compound & space group & system & method & remark & result \\
\hline
Na$_{3}$VO$_{4}$·3H$_{2}$O & R3, #146 & Va$_{O}$ center, at (0, 0, 0.81), Wyckoff 3a & hybrid DFT (HSE06) & further charges may be stable & (2+/+) defect level above the top of the valence band 3.42 eV; (2+/+) defect level below the bottom of the conduction band 2.28 eV; (+/0) defect level above the top of the valence band 3.72 eV \\
o-P$_{2}$O$_{5}$ & - & for T = 600 K & DFT (r2SCAN) & - & phonon thermal conductivity in the a direction inside one 100 nm grain 3.5 W/mK; grain-interior phonon thermal conductivity parallel to b at 100 nm grain size 2.5 W/mK; phonon thermal conductivity in the c direction inside one 100 nm grain 1.7 W/mK \\
Bi$_{3}$AsS$_{6}$ & Cmc2$_{1}$, #36 & - & HSE06 + SOC & - & intrinsic S at T = 600 K (DOS scattering model) -214 uV/K \\
Ca$_{2}$IrPtAl$_{4}$ & Amm2, #38 & 193Ir Mössbauer spectroscopy & DFT (r2SCAN) & - & QS(Ir) 2.89 mm/s; electric field gradient V$_{zz}$ at Ir 18.6 ×10²¹ V/m²; EFG asymmetry (Ir) 0.17 \\
MnCoRuGe & F-43m & - & r²SCAN + SOC & - & MAE per unit volume -0.55 MJ/m³; MAE -0.088 meV per magnetic atom \\
Sr2InTaO6 & C2/m & Mg on In's site, in the growth that favours it most & r²SCAN with HSE06 band edges & - & formation energy (E$_{F}$ = E$_{g}$/2) -0.55 eV \\
potassium rhodizonate (KC$_{3}$O$_{3}$) & - & - & HSE06 + SOC & - & intrinsic conductivity per unit relaxation time (σ/τ) at T = 900 K 0.00011 ×10¹⁸ per Ω m s \\
In$_{0.125}$Al$_{0.6875}$Ga$_{0.1875}$N/Al$_{x}$Ga$_{1-x}$N (x = 0.8125) heterojunction, (10$\bar{1}$0) orientation, at the in-plane lattice constant of AlN & - & - & HSE06 + SOC & this method failed a lab check: barrier for holes & band offset VBM(In$_{0.125}$Al$_{0.6875}$Ga$_{0.1875}$N) − VBM(Al$_{0.8125}$Ga$_{0.1875}$N) 0.317 eV \\
Ba$_{4}$LaMn$_{3}$O$_{12}$ & R$\bar{3}$m, #166 & - & DFT (r2SCAN) & - & magnetic Curie temperature 58 K; mean-field critical temperature 80 K; Curie–Weiss θ 79 K; spin-wave bandwidth 26 meV; stiffness constant D in the magnon dispersion E = Dq² 67 meV Å²; exchange stiffness coefficient 0.74 pJ/m \\
rhombohedral copper zinc iridium oxide Cu₂ZnIrO₆ & R3 & - & DFT (r2SCAN) & - & Ir-projected spin moment magnitude from a calculation with spin-orbit coupling 0.41 μB; net μ$_{spin}$ (SOC) 0.60 μB per formula unit \\
NbCo2Ir & Cmcm & 193Ir Mössbauer spectrum & DFT (r2SCAN) & - & QS(Ir) -1.54 mm/s; electric field gradient V$_{zz}$ at Ir -9.81 ×10²¹ V/m²; EFG asymmetry (Ir) 0.32 \\
GaTaO$_{4}$ & Pnc2, #30 & - & DFT (r2SCAN) & signs depend on the cell's orientation & d$_{32}$ (SHG) -0.12 pm/V \\
Sr(Ru$_{x}$Sb$_{1-x}$)$_{2}$O$_{6}$ (x = 0.75) & P$\bar{3}$1m, #162 & disordered solid solution & DFT (r2SCAN) & - & alloy formation energy relative to the end members 7.2 meV/atom; solid-solution interaction parameter W 0.173 eV per shared site; net spin magnetization 0.00 μ_B/atom; volume expansion relative to Vegard's rule 0.2 % \\
Co$_{12}$In$_{4}$C$_{3}$ & P4/mmm, #123 & - & r²SCAN + SOC & - & MAE per unit volume 0.37 MJ/m³; MAE 0.043 meV per magnetic atom \\
a-AlN (atomic ratio Al:N = 50:50) & - & Ru$_{Al}$ center, average over sites & hybrid DFT (HSE06) & this method failed its lab check in oxides; a learned potential made the glass; only 2 of 6 sites gave a value & effective correlation energy U for charge state +2 0.93 eV \\
19H-SiC & - & Vac$_{C}^{0}$ center, Wyckoff position 1a at (0, 0, 0.93), C-rich limit & DFT (r2SCAN) & - & E$_{form}$ 4.90 eV \\
Sr$_{2}$Mg$_{2}$Au & C2/c, #15 & 197Au Mössbauer spectroscopy & DFT (r2SCAN) & - & QS(Au) -0.76 mm/s; electric field gradient V$_{zz}$ at Au -6.82 ×10²¹ V/m²; EFG asymmetry (Au) 0.57 \\
Ca$_{3}$N$_{4}$ & C2/m, #12 & - & DFT (r2SCAN) & - & daylight transmittance of a 10 nm film 80 % \\
α-AuSe & C2/m & holes & HSE06 + SOC & - & peak τ-scaled power factor σS²/τ at 300 K 1.9 ×10¹⁰ W/(m K² s) \\
FeCo$_{14}$Ir & Amm2, #38 & - & r²SCAN + SOC & - & orbital moment of Fe for c-axis magnetisation 0.078 μB; orbital moment of Ir for c-axis magnetisation 0.086 μB; local orbital moment on Fe for spin quantisation along the a axis 0.067 μB; local orbital moment on Ir for spin quantisation along the a axis 0.078 μB \\
GaS(0001) (P6$_{3}$/mmc) deposited on InSb(111)A (F$\bar{4}$3m) & - & - & r²SCAN+rVV10 & - & interface dipole -0.18 eV \\
scheelite-type KTcO$_{4}$ & I4$_{1}$/a, #88 & vanadium at the Tc position, in the growth environment that most promotes this defect & r²SCAN with HSE06 band edges & - & formation energy (E$_{F}$ = E$_{g}$/2) 2.80 eV \\
Rb2MnPu2Se6 & C2/m & - & r²SCAN+rVV10 & - & band center ε_5f − E$_{VBM}$ of occupied Pu states -1.43 eV; electron occupation of the 4p subshell per selenium atom 4.6; band center ε_4p − E$_{VBM}$ of occupied Se states -2.14 eV \\
bilayer with InSe on top of BiITe & - & - & HSE06 with a spin-orbit shift & - & theoretical band gap of BiITe 0.974 eV; theoretical band gap of InSe 2.388 eV \\